Crystal  Space group  System  Method  Remark  Result  lab value
WAl6  Cmcm  -  PBEsol  -  bulk modulus 105 GPa  -
Cs5H4  P-3m1  -  r²SCAN  -  formation energy -0.19 eV per atom  -
La2O5Pt2  P4_2/m  -  a fit to the RPA's screening (on r2SCAN's bands)  -  inverse range of the screening 1.43 Å⁻¹  -
BrO7Ta3  Cmcm  Zr at the Ta position  r2SCAN+rVV10, against HSE06's band edges  -  dopant acceptor level above the valence-band top 1.07 eV; defect's deepest level, from the nearer band edge 1.07 eV  -
Ag5Cs10MnTa4Te20  Fdd2  -  r2SCAN+rVV10  -  volume 40.1 Å³ per atom  -
KPrSe2  R-3m  -  r2SCAN+rVV10  4f moments left out  magnetic moment 0.00 μB per atom  -
AlGa3O16Sb2Ta2  P2  -  HSE06  -  calculated band gap 4.38 eV  -
BaLaOSSnY  P4/mmm  -  r2SCAN+rVV10  -  surface energy of the lowest termination of the easiest face 0.52 J/m²; work function of the lowest termination of the easiest face 1.91 eV  -
AlIMgTe2(112) surface  I-42d  -  r2SCAN+rVV10  may be polar  surface energy 0.47 J/m²  -
Ca2O7Sn2Sr  Cmc2_1  -  G0W0@r2SCAN (with r2SCAN's spin-orbit coupling added)  -  calculated least direct gap by G0W0 with spin-orbit coupling 5.00 eV; calculated excess of the least direct gap over the band gap by G0W0 with spin-orbit coupling 0.14 eV  -
Ti3(AsO4)4  Fd-3  neutral O vacancy, O-rich  HSE06  -  formation energy 1.66 eV  -
GeHf3O8  P-1  -  r²SCAN  -  shear modulus 83 GPa; Young's modulus 217 GPa  -
MgB4  Pnma  -  r²SCAN  -  density 2.53 g/cm³; energy above competing phases -5 meV/atom; cohesive energy 5.45 eV/atom  density = 2.495 g/cm³ (pycnometry)
MoSi2-type Zr2Pd  I4/mmm  -  r²SCAN  -  magnetic moment 0.00 μB per atom  -
NdS2Tl  R-3m  -  DD-RSH-CAM  4f levels left out  calculated excess of the least direct gap over the band gap by DD-RSH-CAM 0.85 eV  -
HfIn2N9Y6(11-22) surface  P-31m  -  r²SCAN  -  work function 1.98 eV  -
NiPtO2  R-3m  (0001) surface, slab: large  r²SCAN  -  adsorption energy of H2O by r2SCAN -0.98 eV; adsorption energy of NH3 by r2SCAN -1.17 eV; adsorption energy of H2O less that of NH3 by r2SCAN 0.19 eV  -
ZnAs2O4  Pnma  -  HSE06  -  calculated band gap 3.98 eV  -
AsGa2In2O10Tl  R-3  -  r2SCAN+rVV10  -  formation energy -1.64 eV per atom  -
NiScSi  Pnma  -  r²SCAN  -  formation energy -0.91 eV per atom  -
FeTcTi2(10-14) surface  R-3m  -  r²SCAN  -  surface energy 2.68 J/m²  -
Bi2Ir3Pt2Sb4(0001) surface  P-3m1  -  r2SCAN+D4  -  surface energy 0.40 J/m²  -
Na2PdSe2  Immm  -  a fit to the RPA's screening (on r2SCAN's bands)  -  inverse range of the screening 1.16 Å⁻¹  -
CaGaS4Y4(310) surface  I4/m  -  r²SCAN  on (310), N next to Y, H to Ca, Ga and Y  energy of NH3's fragments side by side in r2SCAN -0.97 eV  -
Al3BaSi  P4/mmm  -  r²SCAN  -  volume 23.1 Å³ per atom  -
B4WY  Pbam  -  HSE06  -  calculated least direct gap 0.55 eV; calculated band gap with spin-orbit coupling 0.43 eV  -
NiSi5P4  I-4  -  HSE06 with spin-orbit coupling  -  calculated band gap 0.73 eV  -
TiVMoN3  R3  (10-10) surface  r²SCAN  -  surface energy 3.28 J/m²  -
CuTiRuO6  Pna21  -  r²SCAN  -  density 5.61 g/cm³; energy above competing phases 51 meV/atom; cohesive energy 5.19 eV/atom  -
Au2Hf2Ta5Ti(001) surface  Pmma  -  PBEsol  -  work function 4.79 eV  -
Cu12S12Si5Te12TiZn6  C2  -  r2SCANh  -  volume 22.0 Å³ per atom  -
ordered Mg0.5Zn0.5O(201) surface  P2/m  -  r²SCAN  -  ionization energy 5.33 eV  -